DFT results

Si(CH3)3(OC(CH3)(CHC(CH3)(O)))* dissociation to CH3* + Si(CH3)2(OC(CH3)(CHC(CH3)(O)))* on the (110) facet of molybdenum
functional: r2SCAN+rVV10//rev-vdW-DF2
remark: not checked against measurements
reaction energy (each species adsorbed separately): -0.82 eV

reaction Ru(dmbd)(CO)3* → Ru(dmbd)(CO)2* + CO* on Ru(0001), dmbd: 2,3-dimethylbutadiene
functional: optB88-vdW//rev-vdW-DF2
remark: this method puts whole depositions too far uphill; a ligand is bound by another atom than usual
reaction energy (each species adsorbed separately): -0.41 eV